dried amorphous SiO2, with strained, exposed Si and 1.4 free OH per nm², C atom (bonded to H, 2 C and Ru; one of 5 alike) of intact adsorbed (2,4-dimethylpentadienyl)(ethylcyclopentadienyl)ruthenium, coverage 0.69 per nm²; r²SCAN ΔSCF on r²SCAN+rVV10 geometries (remark: not checked against measurements; one small patch, and a learned potential made the glass; the surface is metastable, as it has a lower form); core-level C 1s binding-energy shift (relative to C bonded to H, 2 C and Ru in gaseous Ru(EtCp)(dmpd), 1.42, 1.43 and 2.20 Å from its heavy neighbours): 1.99 eV; initial-state part of the C 1s shift (relative to C bonded to H, 2 C and Ru in gaseous Ru(EtCp)(dmpd), 1.42, 1.43 and 2.20 Å from its heavy neighbours): 2.50 eV; final-state (screening) part of the C 1s shift (relative to C bonded to H, 2 C and Ru in gaseous Ru(EtCp)(dmpd), 1.42, 1.43 and 2.20 Å from its heavy neighbours): -0.51 eV